Computed values

Compound, System, Theory, Remark, "E_a(vacancy hop) − E_a(Ru self-hop), from barrier difference minus vacancy binding [eV]"
Al at an Ru site in a-Ru50Zr50, "mean across local environments, one per site", PBEsol on r²SCAN geometries, the same calculation in r2SCAN missed its lab check; a learned potential made the glass; some hops differ from the host atom's; sites were chosen for an easy hop of the host's atom, 0.44
Mg at an Ru site in a-Ru50Ta50, "mean across local environments, one per site", r²SCAN, this method missed its lab check; a learned potential made the glass; only 1 site gave a value; sites were chosen for an easy hop of the host's atom, -0.68
Ir at an Ru site in a-Ru72B28, "mean across local environments, one per site", r²SCAN, this method missed its lab check; a learned potential made the glass; sites were chosen for an easy hop of the host's atom, -0.09
Pd at an Ru site in a-Ru50Ta50, "mean across local environments, one per site", RPBE on r²SCAN geometries, the same calculation in r2SCAN missed its lab check; a learned potential made the glass; only 2 sites gave a value; sites were chosen for an easy hop of the host's atom, -0.27
Al at an Ru site in a-Ru70Ta30, "mean across local environments, one per site", RPBE on r²SCAN geometries, the same calculation in r2SCAN missed its lab check; a learned potential made the glass; sites were chosen for an easy hop of the host's atom, -0.36
Cu on Ru's site in amorphous Ru50Ti50, mean over sites, PBEsol on r²SCAN geometries, the same calculation in r2SCAN missed its lab check; a learned potential made the glass; sites were chosen for an easy hop of the host's atom, -0.10
Cu at an Ru site in a-Ru72B28, "mean across local environments, one per site", r²SCAN, this method missed its lab check; a learned potential made the glass; some hops differ from the host atom's; sites were chosen for an easy hop of the host's atom, -0.41
B at an Ru site in a-Ru50Ta50, "mean across local environments, one per site", PBEsol on r²SCAN geometries, the same calculation in r2SCAN missed its lab check; a learned potential made the glass; some hops differ from the host atom's; only 2 sites gave a value; sites were chosen for an easy hop of the host's atom, 0.39